Computed values

DFT (LDA) predicts that TaOs2In in Fm-3m has a V/N of 16 A^3/atom.
DFT (LDA) predicts that Zn3HgS4 (zinc mercury sulfide) in P-43m (remark: doubtful: it includes the strain energy of another functional's geometry) has a mixing enthalpy with respect to F-43m ZnS and F-43m HgS of 17.62 meV per atom.
PET-OMat-S (machine-learned potential) predicts that As1 Be1 K2 P1 Rb2 in R3m (uniaxially strained by -1% along [11-20]) has a V/N of 36 A^3/atom.
DFT-r2SCAN predicts that O4 Sb1 Sc1 in Cmmm has a unit cell dimension a of 6.612 Å, a b-axis length of 6.887 Å, a c of 3.138 Å, a density of 5.362 g/cc, a mean nearest-neighbor separation of 1.996 Å and a min. O–1NN distance of 1.948 Å.
mTASK predicts that As1 La1 S2 in Cm (remark: doubtful) has an average electron effective mass of 0.64 m0.
DFT-PBEsol predicts that the Zn-Al-Ga compound Zn9AlGa2 in P-1 has a DOS within ~0.4 eV of EF of 0.278 states/eV per atom, an ω_max(Γ) of the simulation cell of 282.3 cm-1 and a mixing enthalpy with respect to C2/m Zn3Al and C2/m Zn3Ga of -1.105 meV per atom.
r²SCAN+SOC gives As2 Bi1 Cd3 Sb3 Sn3 in Cm a DOS within ~0.4 eV of EF of 0.146 states/eV per atom.
SevenNet-0 (machine-learned potential) predicts that Ga2 Na2 S1 Se3 in C2 has an incompressibility of 24 GPa.
PET-OMAD-S (machine-learned potential) gives Y2PtSi in Amm2 a Voigt–Reuss–Hill shear modulus of 41.55 GPa, a Young's modulus (Voigt–Reuss–Hill average) of 108.5 GPa, a VRH Poisson's ratio of 0.306, a vL (polycrystal) of 4.404 km/s, a polycrystalline transverse sound velocity of 2.328 km/s and a θD from the mean sound velocity of 277.7 K.
HSE06+D3(BJ) gives TeS2 (tellurium disulfide) in P-3m1 (-3% (0001) biaxial strain) a theoretical energy gap of 1.0 eV.
OFR2 predicts that Ag2Zn3Al3 in R32 (remark: doubtful) has a DOS within ~0.2 eV of EF of 0.177 states/eV per atom.
DD-r²SCANH gives Cs1 F6 Na1 Se1 in P312 (+2% (0001) biaxial strain) a theoretical energy gap of 8.6 eV.
HISS predicts that MgCdZn2S4 (magnesium cadmium zinc sulfide) in Cm (biaxially strained by +2.4% in the (001) plane, cell otherwise fixed) has a theoretical minimum direct energy gap of 3.412 eV.
DFT (LDA) gives the Zr-Ir-Pt-Au compound ZrIrPtAu in Pmmm a formation energy per atom of -0.7 eV atom⁻¹.
DFT-HSE06 predicts that NbMnFeSn in F-43m has a formation energy per atom of 0.5 eV atom⁻¹.
DFT-HSE06 gives YMnFeGe2 (yttrium manganese iron germanide) in I-4m2 a DOS within ~0.4 eV of EF of 0.254 states/eV per atom, a spin polarisation of the electronic states near the Fermi level of -31.75 % and a maximum local spin moment of 4.033 μB.